Computed values

- Ti2C (R-3m), (0001) surface: r2SCAN specific surface energy 2.0 J m-2